{"formula": "Sn3Rh2RuMg3", "sg": "P-62m, No. 189", "case": "neutral magnesium self-interstitial (Mg_i), 27 atoms per supercell", "xc": "rVV10", "D(E) averaged from about 0.4 eV below to about 0.4 eV above E_F [states/eV per atom]": 0.447}
{"formula": "ZnCu2Pt6", "sg": "Fmmm, No. 69", "xc": "AM05", "D(E) averaged from about 0.4 eV below to about 0.4 eV above E_F [states/eV per atom]": 0.910}